amorphous 1:3:2 indium-gallium-zinc oxide, In atom (bonded to 5 O; to 6 O without the defect; 2.42 Å from the defect) at an O vacancy (charge 0; the missing O was bonded to 1 In, 1 Ga and 1 Zn; nearest metals Ga at 1.4 Å, Zn at 1.6 Å, In at 2.4 Å, Ga at 3.1 Å and In at 3.4 Å) by LAK on r2SCAN geometries (remark: such values missed their lab check, which had only other elements; a learned potential made the glass) => quadrupole coupling constant C_Q of ¹¹⁵In -248 MHz
SiHCl3 adsorbate on the Si/Ti-terminated Ti5Si3(0001) facet by detailed balance with unit sticking on RPBE//rev-vdW-DF2 (remark: the same calculation in rev-vdW-DF2 missed its lab check on binding energies; its magnetic state may differ from rev-vdW-DF2's; the program warned about an electronic state) => log₁₀ of the desorption rate coefficient in s⁻¹ at 200 °C 2.5, log₁₀ of the desorption rate coefficient in s⁻¹ at 300 °C 4.9, log₁₀ of the desorption rate coefficient in s⁻¹ at 400 °C 6.6
La-doped HfO2/SiO2 gate stack on Si(001), O atom (bonded to 2 Si at 1.62 to 1.64 Å with an angle of 141°; 3.0 Å into the amorphous SiO2 from the Si/SiO2 interface at the channel's lower face) in a stack by PBEsol ΔSCF on HSE06 geometries (remark: atoms' shifts narrowly missed their lab check; one small model of the interface) => ΔE_B(O 1s) relative to the average inside the amorphous SiO2 on the upper channel face -0.06 eV, O 1s core-level shift in the initial-state approximation, relative to the average for atoms inside the amorphous SiO2 covering the top face of the channel 0.06 eV, final-state contribution to the O 1s core-level shift relative to the mean line inside the amorphous SiO2 on the upper face of the channel -0.12 eV
aqueous complex formation ([Ni(H2O)6]^2+ + C3H6NO3^- = [Ni(C3H6NO3)(H2O)4]^+ + 2 H2O), ligand, in any protonation state: L-serinate by ωB97M-V/SMD//B3LYP-D4 with no outer waters (remark: this method missed its lab check; the method's mean absolute error on like measurements is 8.1 log units) => common logarithm of the equilibrium binding constant at 25 °C 14.4, standard Gibbs energy of reaction (Δ_rG°) at 25 °C -81.9 kJ/mol